- NbSnO4 (P213): CHGNet 0.3.0 (machine-learned potential) lowest zone-center optical phonon frequency (negative if imaginary) 49.66 cm-1